Calculated properties

We ran PBEsol on ZrHfO₄ in P4̄m2 (-1.6% biaxial strain in the (001) plane) (remark: without LO-TO splitting) and found that its maximum zone-center phonon frequency (no LO-TO splitting) is 690 1/cm.